{"compound": "low-density a-InGaZnO4 (ρ = 4.75 g/cm³)", "system": "O atom (bonded to 1 In, 1 Ga and 1 Zn; 3.56 Å from the defect) at interstitial H (charge -1; as H on metal; nearest metals Ga at 1.6 Å, In at 2.6 Å, Zn at 2.7 Å, In at 3.4 Å and Ga at 3.6 Å)", "method": "LAK on r2SCAN geometries", "remark": "such values missed their lab check; a learned potential made the glass; usually not the lowest form at this charge", "quadrupole coupling C_Q of ¹⁷O [MHz]": 5.64}